{"compound": "NbW", "space_group": "Cmmm", "method": "r2SCAN, from the Fermi surface", "mean intraband plasma frequency [eV]": 7.06}
{"compound": "FeRh3", "space_group": "Cmmm, No. 65", "method": "r2SCAN, from the Fermi surface", "mean intraband plasma frequency [eV]": 6.00}